Calculated properties

r2SCAN shifted to the HSE06 gap run on Rb2Tl2PdO6 (C2/m) finished: long-wavelength limit of the optical refractive index n∞ = 2.21, electronic contribution to the dielectric constant = 4.90, real refractive index (589 nm) = 2.35, long-wavelength Δn = 0.282, Δn(589 nm) = 0.353, Abbe number (νd) = 11